First-principles data

Q: What does r2SCAN give for the (10-10) surface of Sc2TeO6 [P321]?
A: The surface energy is 1.50 J/m².

Task: estimate the r2SCAN result for the (110) surface of MgSb2 [I4_122].
Answer: surface energy 0.41 J/m²

Q: What does r²SCAN+U give for the (010) surface of Sr2FeAl3O8 [P2_1]?
A: The surface energy is 1.42 J/m².

Task: estimate the r2SCAN result for the (10-14) surface of CaPb2RuO6 [R-3].
Answer: surface energy 0.77 J/m²

Q: What does r2SCAN give for the (121) surface of W2CoB2 [Immm] (no spin)?
A: The surface energy is 3.57 J/m².

Task: estimate the r2SCAN result for the (010) surface of Y5HfIr6 [Cmmm].
Answer: surface energy 1.32 J/m²

Task: estimate the r2SCAN result for the (101) surface of CsPO2N2H4 [P4_32_12].
Answer: surface energy 0.21 J/m²

Q: What does r2SCAN give for the (102) surface of CaCoN [P42/mmc]?
A: The surface energy is 1.46 J/m².

Q: What does r²SCAN+rVV10 give for the (110) surface of Ca2Au3In5 [Cmc21]?
A: The surface energy is 1.03 J/m².

Task: estimate the r²SCAN+rVV10 result for the (110) surface of Ag2HgSiS4 [I-42m].
Answer: surface energy 0.52 J/m²

Q: What does r2SCAN give for the (11-1) surface of Hf3SnO8 [P1]?
A: The surface energy is 1.38 J/m².

Q: What does r²SCAN+rVV10 give for the (11-23) surface of As3Se2 [R-3m] (remark: perhaps lowered by a distortion)?
A: The surface energy is 0.26 J/m².

Q: What does r2SCAN give for the (001) surface of PbO2 [Pnma]?
A: The surface energy is 0.59 J/m².

Task: estimate the r2SCAN result for the (100) surface of wurtzite-stannite Cu2ZnGeTe4.
Answer: surface energy 0.37 J/m²

Q: What does r²SCAN+rVV10 give for the (10-17) surface of GeSb2S4 [R3m]?
A: The surface energy is 0.28 J/m².

Task: estimate the r²SCAN+rVV10 result for the (11-20) surface of Cd4TeS3 [R3m].
Answer: surface energy 0.44 J/m²